Calculations on F interstitial near the Si(001) interface with Si4O5N2 (host a-Si4O5N2, depth from interface 2: 0.6 Å, bonded neighbors: 1 Si at q = +1, 1 Si at q = -1) with HISS (remark: one site in one model; shallow levels aren't counted; includes a wider rearrangement of the stack; its rebonding leaves an atom further out short of a bond) yield an equilibrium trap charge state with EF at Ev of Si of 1 e and a q at EF = E_CBM of Si of 0.00 e.
With PBEsol ΔSCF on r2SCAN+rVV10 geometries, we obtain for an F atom (bonded to 3 W of the surface; one of 2 alike) of reacted SF4 (split into S (on W) and 4 × F (on W)) on clean (110) surface of tungsten (adsorbed at a surface density of 0.88 × 10¹⁴ per cm²) (remark: not checked against measurements; other products may be lower) a ΔEB(F 1s) + Φ(adsorbate-free surface), relative to the average over 4 F bonded to S in gaseous SF4 of -3.96 eV.
With ωB97M-V/SMD//B3LYP-D4, we obtain for the aqueous oxidation of the Si-As bond of SiF3-AsH2 (a cluster model of arsenic-doped silicon) by peracetic acid (1 M etchant, 3 extra explicit solvent waters, competing path to the lowest found, oxidation in multiple steps) (remark: this method missed its lab check; rough, as a constrained structure stands in for a saddle) a Gibbs free energy of activation ΔG‡ at 25 °C for the greatest climb from the reactants or any previously reached minimum of 72.8 kJ mol⁻¹.
With HSE06 (partly with r2SCAN force constants) + T-matrix and Boltzmann transport, we obtain for the Cd_In defect in cubic In2O3 (In(C2) site, q = -1, without phonon-carrier scattering) (remark: the same calculation in r2SCAN missed its lab check on dopants that give free carriers; the defect's scattering is probably a little low) a κL at room temperature with 1 × 10¹⁷ defects/cm³ of 12.8 W/mK, a κph (T = 300 K, n_def = 1 × 10¹⁸ cm⁻³) of 12.8 W/mK, a lattice thermal conductivity (LTC) with 1 × 10^19 defects/cm^3 at room temperature of 12.7 W/mK, a lattice thermal conductivity at room temperature for a defect concentration of 1 × 10²⁰ cm⁻³ of 12.3 W/mK and a lattice thermal conductivity (LTC) with 1 × 10^21 defects/cm^3 at room temperature of 10.2 W/mK.
Calculations on SiH3CH3* → SiH2CH3* + H* on CoSi(100) (Co/Si-terminated) with 3.2 nm⁻² of preadsorbed N,N'-dimethylacetamidinate (1.56 nm² cell, Me-amd: N,N'-dimethylacetamidinate) with harmonic transition-state theory on r2SCAN+rVV10//rev-vdW-DF2 (remark: the same calculation in rev-vdW-DF2 missed its lab check on clean surfaces' barriers; it may split as it lands; the layer has a lower arrangement that the search missed; the slab's lower magnetic state isn't used) yield a log10 of the forward rate coefficient in s⁻¹ at 200 °C of 5.7, a log10 of the forward rate coefficient in s⁻¹ at 300 °C of 6.9 and a log10 of the forward rate coefficient in s⁻¹ at 400 °C of 7.8.
With r2SCAN+rVV10//rev-vdW-DF2, we obtain for the reaction CHCHCCH* + O* → CHCCHC* + OH* on Ir(100) (remark: not checked against measurements) a reaction energy relative to isolated adsorbed species, without coadsorbate interactions of 0.07 eV.
Calculations on a nearest-neighbor Zn_Ga–Mg_Ga pair in wurtzite GaN [P6_3mc, hexagonal] (charge 0, spin 1, about Cs symmetry, nucleus: N with 3 Ga at 1.92 to 1.94 Å and 1 Zn at 2.01 Å, 3.22 Å from the atom with the most spin, mean of 2 alike) with PBEsol on HSE06 geometries (remark: probably depends on the cell's size; not a gapped ground state in this method; the sign means little, as η is near 1) yield a ¹⁴N quadrupole coupling constant e²qQ/h of -0.15 MHz.
With LAK on r2SCAN geometries, we obtain for Zn2SnO4 (P4122) with W on 3.12% of the Zn sites (7.7×10²⁰ cm⁻³) (periodic array of neutral dopants, site beside 6 O, at the undoped r2SCAN lattice, site symmetry 2, no spin-orbit coupling) (remark: the same calculation in HSE06 missed its lab check) a computed energy gap change of the dopant-free host with an equal number of excess electrons in a homogeneous neutralizing background of -0.004 eV, an increase in the absorption threshold energy on adding the same number of electrons to the undoped host in jellium of 0.940 eV, an electron optical mass in the jellium-doped pure host at equal carrier density of 0.399 m0 and a Drude plasma frequency of the pristine host with the same electron concentration and a uniform compensating background of 1.63 eV.
With DFT (r2SCAN), we obtain for an In atom (with a share of the trapped electrons; neighbours O at 2.13, 2.36, 2.37 and 2.41 Å; nearest metal Zn at 3.17 Å; 2.02 Å from the defect) at an O vacancy (charge 0; the missing O was bonded to 2 In and 1 Zn; nearest metals In at 2.0 Å, Zn at 2.3 Å, In at 2.6 Å, Zn at 2.6 Å and In at 3.0 Å) in amorphous In-Ga-Zn-O (In:Ga:Zn = 2:1:3) (remark: not checked against measurements; a learned potential made the glass; it may ionize in a larger cell; with the core hole its sign may differ) an initial-state contribution to the In 1s binding energy shift from the average over In atoms in the defect-free film of 0.32 eV and a change in the atom's initial-state In 1s binding energy on introducing the defect of 0.13 eV.
Calculations on the reaction S-H* + WF6 → S-WF5* + HF (first ligand exchange) on Ge(100)-(2×1), with one SH and one H on each dimer, and every SH on the same side of the row (1.28 nm² cell) with transition-state theory on rev-vdW-DF2//r2SCAN+rVV10 (remark: r2SCAN+rVV10 missed its lab check on barriers) yield a log10 r (r in s⁻¹ per free site), from the gas phase at 1 Torr and 100 °C of -10.2, a log10 r (r in s⁻¹ per free site), from the gas phase at 1 Torr and 200 °C of -8.0, a log10 r (r in s⁻¹ per free site), from the gas phase at 1 Torr and 300 °C of -6.6, a log10 r (r in s⁻¹ per free site), from the gas phase at 1 Torr and 400 °C of -5.6, a log10 k_ads→TS (k in s⁻¹) at 100 °C of -1.9 and a log10 k_ads→TS (k in s⁻¹) at 200 °C of 0.7.
Calculations on an O atom (neighbours Ga at 1.86 Å (which has 4 O), Ga at 2.06 Å (6 O), In at 2.20 Å (5 O), In at 2.23 Å (5 O)) in amorphous In-Ga-Zn-O (In:Ga:Zn = 2:3:1) (pristine, quenched model 4, 1 eV broadening, energies calibrated against the measured ZnO peak) with LAK with a full core hole on r2SCAN geometries (remark: not checked against measurements; a learned potential made the glass) yield a X-ray absorption cross-section σ at O K-edge peak 1 of 3 of 1.27 Mb, a X-ray absorption cross-section σ at the 2nd of 3 O K-edge peaks of 0.75 Mb and a maximum cross-section of the 3rd of 3 peaks in the O K-edge absorption spectrum of 0.33 Mb.
With DFT (r2SCAN), we obtain for brittle cleavage along a (0001) sheet of Ni solutes occupying Ru lattice sites in hexagonal Ru [P6_3/mmc, hexagonal] (nickel sheet concentration 3.95/nm², equivalent to 1 in every 4 primitive planar cells, neutral supercell, split at an interlayer distance of 2.13 Å) (remark: not checked against measurements) an energy per unit cross-sectional area to cleave into two relaxed surfaces of 5.40 J/m^2.